r²SCAN predicts that Na2BaPtH8 [P-3m1, #164] has an average electron effective mass of 0.50 m_e.
r²SCAN predicts that Ti5InGa4 [P4/mmm] has a NN Ti–Ga separation of 2.76 Å and a dNN(In–In) of 2.84 Å.
HSE06 predicts that scandium monotelluride [P6_3/mmc, #194] has a calculated E_gap of 0.00 eV.
r²SCAN+rVV10 gives LiCa2ScTe4 [P2/m] a calculated E_gap of 0.73 eV.